| formula | symmetry | method | absorption cross section per unit volume of a small sphere in water from 400 to 700 nm [μm²/μm³] | absorption cross section per unit volume of a small sphere in water from 700 to 1350 nm [μm²/μm³] |
|---|---|---|---|---|
| CaScInGa | P4mm | DFT (r2SCAN) | 16 | 5.7 |
| ScNi$_{2}$In | Pmma | DFT (r2SCAN) | 17 | 5.0 |
| ScMnP | P-62m | DFT (r2SCAN) | 16 | 4.4 |
| Ca$_{4}$Rh$_{2}$Zn$_{3}$ | C2/m | DFT (r2SCAN) | 28 | 7.1 |